First-principles data

Al3NiHo2 [R-3m, No. 166] by r2SCAN meta-GGA => atomic volume 18.4 Å³ per atom
Pb2ThO4 [P4/nmm] by r²SCAN+rVV10 => crystallographic density D_x 9.60 g/cm³, energy relative to competing phases 17 meV/atom, energy of cohesion 5.95 eV per atom
Rh5Pd3P4 [P-43m] by r2SCAN meta-GGA => net spin moment 0.00 Bohr magnetons per atom
Mg2FeRuO6 [R32] by r²SCAN+U => atomic volume 10.4 Å³ per atom